Simulation summary

[DFT-PBEsol] manganese boride (MnB₄), film, in (010) orientation,, about 11 Å thick (remark: doubtful): near-Fermi-level density of states (DOS, window half-width ≈ 0.2 eV) = 0.331 states/eV per atom